r²SCAN+rVV10 gives rhombohedral AlGeSe [R-3m] a bulk modulus of 38 GPa.
r2SCAN gives SrAu2Al2 [I4/mmm] a bulk modulus of 77 GPa.
r²SCAN+rVV10 gives TiS3 [P21/m] a bulk modulus of 44 GPa.
r2SCAN predicts that monoclinic Zn3Se2S [Cc] has a bulk modulus of 69 GPa.
r2SCAN gives monoclinic Mn2Fe3Ga3 intermetallic [Cm] a bulk modulus of 119 GPa.
r2SCAN predicts that B19 IrW has a bulk modulus of 359 GPa.
r2SCAN gives Ti3SnC2 MAX phase [P63/mmc] a bulk modulus of 170 GPa.
r2SCAN gives rhombohedral niobium aluminum carbide Nb5Al2C3 [R-3m] a bulk modulus of 201 GPa.
r2SCAN gives orthorhombic calcium aluminum arsenide Ca3AlAs3 [Pnma] a bulk modulus of 50 GPa.
r2SCAN predicts that cubic ScAu2Al intermetallic [Fm-3m] has a bulk modulus of 129 GPa.
r2SCAN gives Mn3FeP4 [Pm] a bulk modulus of 128 GPa.
r²SCAN+rVV10 gives Cs2GeO2Se [P-1] a bulk modulus of 21 GPa.
r²SCAN+rVV10 predicts that monoclinic TaTe2 [C2/m] has a bulk modulus of 41 GPa.
r2SCAN gives chalcopyrite SnMgAs2 a bulk modulus of 53 GPa.
r2SCAN gives BaNi2Si2 [Cmcm] a bulk modulus of 70 GPa.
r²SCAN+rVV10 gives wurtzite-derived MgGeN2 a bulk modulus of 165 GPa.
r2SCAN gives cubic calcium indium oxide Ca6In2O [Fm-3m] a bulk modulus of 37 GPa.
r2SCAN gives double perovskite NbInBa2O6 a bulk modulus of 157 GPa.
r2SCAN predicts that monoclinic vanadium selenide V5Se4 [C2/m] has a bulk modulus of 61 GPa.
r2SCAN predicts that monoclinic Zr2CuGa3 intermetallic [Cm] has a bulk modulus of 128 GPa.
r²SCAN+U gives tetragonal NiGeTeO6 [P42nm] a bulk modulus of 212 GPa.
r2SCAN predicts that NaNiSbO4 [Imma] has a bulk modulus of 119 GPa.
r2SCAN gives trigonal barium cadmium oxide BaCdO2 [P3121] a bulk modulus of 75 GPa.
r2SCAN gives orthorhombic LiCo3Ga4 intermetallic [Pmmm] a bulk modulus of 127 GPa.